otherwise H-terminated Si(001)-(2×1), reaction AsH3(g) → AsH2* + H* (dissociative adsorption) at neighbouring atoms of two dimers in one row (bare Si and bare Si), 2.36 nm² slab cell by r2SCAN+rVV10 (remark: not checked against measurements) -> binding energy before reaction (negative if bound) -0.67 eV, reaction energy relative to the separated reactants -2.72 eV